Simulation summary

According to DFT-PBE, the neutral Co_Ta defect in TaNbCo₄ (F4̄3m) (calculated in a cell of 24 atoms) (remark: doubtful) has a net spin magnetic moment per cell of 6.976 μ_B. According to hybrid DFT (HSE06), the neutral V_N defect (site 1 of 4) in Sc₄AlInN₆ (Cmmm) (calculated in a cell of 24 atoms) (remark: doubtful) has a net spin magnetic moment per cell of 0.000 μ_B and a max. atomic spin moment ms of 0.000 μ_B. At the DFT-PBEsol level, the P_S defect (3-fold site) in a sheet of bismuth sulfide (Bi₂S₃) (doped with 4.76% phosphorus) shows a net spin magnetic moment per cell of 0.999 μ_B and a max. atomic spin moment ms of 0.103 μ_B. According to DFT-PBE, Hf substituting for La in LaLiOS (P4/nmm) (12.5% Hf) has a net spin magnetic moment per cell of 1.001 μ_B. According to DFT (LDA), the neutral V_Cr defect (8-fold site) in chromium(III) telluride (Cr₂Te₃) (R3̄) (calculated in a cell of 30 atoms) (remark: doubtful: the result may have an error that comes from the set-up or the analysis) has a net spin magnetic moment per cell of 2.732 μ_B. According to DFT (LDA), the N_O defect (site 1 of 3) in tantalum pentoxide (Ta₂O₅) (Cmmm) (doped with 5% nitrogen) has a net spin magnetic moment per cell of 1 μ_B and a max. atomic spin moment ms of 0.636 μ_B. According to RPBE+D3+U, Bi substituting for Te (site 2 of 3) in Be2Zn3Se2Te3 (Cm) (1 in 9) (remark: doubtful: the moment doesn't fit the electron count, so bands are partly filled on this k-mesh) has a net spin magnetic moment per cell of 0.553 μ_B and a max. atomic spin moment ms of 0.134 μ_B. According to HSE03, the neutral V_Fe defect in spinel iron chromium sulfide (calculated in a cell of 28 atoms) has a net spin magnetic moment per cell of 10 μ_B and a max. atomic spin moment ms of 3.750 μ_B.